Simulation summary

| Formula | System | Theory | Remark | Result |
|---|---|---|---|---|
| interfacial Si dangling bond with two Si and one Ge neighbours at SiO2 on Si0.5Ge0.5(001) coherently strained to Si | 0.8 Å into the Si0.5Ge0.5 from interface 2, total charge +1, reaction: Si-H + H in a bond of the channel → bare Si + H2 | r2SCAN | one path at one site in one model; the same calculation in HSE06 missed its lab check | reverse barrier 0.42 eV |
| 2×1-reconstructed Ge(001), otherwise H-terminated | reaction BCl2* + H* → BCl* + HCl(g) (elimination from an adsorbed fragment; the group's Cl leaves with the other site's H, and its B atom bonds to that site) at the two atoms of one dimer (Ge-BCl2 and Ge-H), 2.56 nm² slab cell | HSE06-D3(BJ)//r2SCAN+rVV10 | not checked against measurements; other bonds change too | reverse barrier (from the adsorbed products) 0.44 eV |
| Si DB backed by three O atoms near the Si(001)/SiO2 interface | 3.1 Å into the amorphous SiO2 from interface 1, total charge 0, reaction: Si• + HF → Si-F + H | r2SCAN | one path at one site in one model; the products have a lower arrangement; not checked against measurements | reverse barrier 1.61 eV; reaction energy (final less initial state) -0.76 eV |
| a Ga dangling bond (backed by three N) near the interface of SiO2 on the polar faces of Al0.25Ga0.75N | 0.6 Å into the Al0.25Ga0.75N from interface 1, the metal face, (0001), of Al0.25Ga0.75N against SiO2, total charge 0, reaction: among the atoms of Ga• + H2O, a step that breaks Ga-O and O-H and forms Al-O, Ga-H, Ga-O and Ga-O | HISS | one path at one site in one model; a more direct path may be much lower; an end point may not be fully relaxed; may include a change elsewhere in the stack; the end is hardly a minimum; the climb out of an intermediate well exceeds this barrier; more than one step, with one saddle converged; the products have a lower arrangement; no saddle lies above both ends; not checked against measurements | reverse barrier 0.00 eV |
| bare InP(110) | etch step *InF + F2(g) → *InF-F + F (on 1 P), where F is shared with In (F2 splitting its F-F bond; once the site has reacted with 1 F2), 1.47 nm² cell | RPBE//r2SCAN+rVV10 | not checked against measurements; a barrierless path may exist; a higher saddle may lie on the way; a lower path may exist; the saddle covers only a later part of the step; the saddle covers only part of the step | reverse barrier 0.01 eV |
| OH-functionalized amorphous Ta2O5 at 4.7 OH/nm² | etch step *Ta + *OH + HCl(g) + H2O(g) → *Ta-Cl + H2O(g) + H2O(g) (HCl turning OH into H2O, with H2O as the proton's relay), Ta site with six starting O neighbours at 1.90, 1.90, 1.90, 2.04, 2.09, 2.10 Å, cell area 1.27 nm² | r2SCAN+rVV10 | not checked against measurements; a higher saddle may lie on the way; one patch of a glass that a learned potential made; the saddle covers only a later part of the step; the saddle covers only part of the step; the surface is metastable, as it has a lower form | reverse barrier (from the adsorbed products) 0.10 eV |
| adsorbate-free α-Al2O3(0001) | ligand transfer O* + COCl2 → O-COCl* + Cl*, which hands Cl to a top Al atom (originally bonded to 3 O), lateral cell area of 1.37 nm² | r2SCAN+rVV10 | not checked against measurements; includes a rearrangement of the surface; the barrier may be largely the molecule's release from another site | reverse barrier 2.15 eV |
| β-Si3N4(0001) with 6.0 OH and 6.0 NH per nm² | etch step (*N)2(*NH)Si(OH) + HF(g) + NH3(g) → (*N)2SiF(OH)···*NH2 + NH3(g) (HF adding across the Si-N back bond (to *NH), with NH3 as the proton's relay), 1.50 nm² cell | HSE06-D3(BJ)//r2SCAN+rVV10 | r2SCAN+rVV10 missed its lab check on barriers; a higher saddle may lie on the way; a lower path may exist; the saddle covers only a later part of the step; the saddle covers only part of the step; the surface is metastable, as it has a lower form | reverse barrier (from an intermediate) 0.87 eV |
| near-interface In-O bond (regular, non-defective) in the Al2O3/In0.5Ga0.5As(001) stack with the cation-terminated substrate | 0.5 Å into the amorphous Al2O3 from interface 1, the upper cation-terminated (001) face of In0.5Ga0.5As against Al2O3, total charge 0, reaction: In-O + H2O → In-OH + H-O | RPBE | one path at one site in one model; the products have a lower arrangement; not checked against measurements | reverse barrier 0.59 eV; reaction energy (final less initial state) -0.13 eV |
| a Ga dangling bond (backed by three N) near the interface of SiO2 on the polar faces of GaN | 0.7 Å into the GaN from interface 1, the Ga face, (0001), of GaN against SiO2, total charge 0, reaction: Ga• + HCl → Ga-Cl + H | HISS | one path at one site in one model; the released atom ends up bonded, not free; an end point may not be fully relaxed; the climb out of an intermediate well exceeds this barrier; more than one step, with one saddle converged; not checked against measurements | reverse barrier 0.39 eV |
| dangling bond of N3≡Ga• type near the GaN(0001)/Al2SiO5 interface | 0.9 Å into the GaN from interface 1, the Ga face, (0001), of GaN against Al2SiO5, total charge 0, reaction: among the atoms of Ga• + H2, a step that breaks H-H and forms Ga-H | r2SCAN | one path at one site in one model; a more direct path may be much lower; the end was held apart, and is no minimum; not checked against measurements | reverse barrier 0.19 eV |
| amorphous SiO2 with a surface OH concentration of 4.1 × 10¹⁴ cm⁻² | etch step (*O)2SiF2 + HF(g) + NH3(g) → (*O)SiF3 + *OH + NH3(g) (HF breaking the Si-O back bond, with NH3 as the proton's relay), initial bond lengths at one Si site: Si–F 1.58 and 1.58 Å, Si–O 1.59 and 1.61 Å, cell area 1.45 nm² | r2SCAN+rVV10 | this method missed its lab check on barriers; a barrierless path may exist; a higher saddle may lie on the way; one patch of a glass that a learned potential made; one site of one small amorphous model; the product is barely a minimum; the reference surface relaxed to a lower form; the saddle covers only a later part of the step; the saddle covers only part of the step; the surface is metastable, as it has a lower form | reverse barrier (from the adsorbed products) 0.02 eV |